Calculated properties

A Mn dopant on an In site in bixbyite indium(III) oxide (C2-symmetric In site, charge +2, 2 unpaired electrons) was studied in HSE06, where its Mn–O interatomic distance (2 closest O neighbours) equals 1.87 Å, its force constant k of the Mn–O stretch (2 nearest O atoms) equals 4.8 eV/Å², its distance from Mn to each of its 3rd to 4th closest O neighbors equals 1.89 Å, its k_stretch(Mn–O) for the 3rd–4th nearest O equals 3.2 eV/Å², its Mn–O distance (5th to 6th nearest O atoms) equals 2.04 Å and its bond-stretching force constant k between Mn and its 5th through 6th closest O atoms equals 2.2 eV/Å².